Simulation summary

crystal; space group; theory; refractive index in the long-wavelength limit; high-frequency dielectric constant; refractive index at 589 nm; zero-frequency electronic birefringence Δn(0); Δn at 589 nm; Abbe coefficient
RePbO4F; C2/m, no. 12; r²SCAN+rVV10 shifted to the HSE06 gap; 1.88; 3.55; 1.94; 0.027; 0.030; 24